First-principles data

According to SCAN, a sheet of bismuth bromide (BiBr₃) has an E_vac − E_CBM of 4.40 eV.